DFT results

Pt8Mn [I4/mmm] / r2SCAN+rVV10 / formation enthalpy -0.25 eV atom⁻¹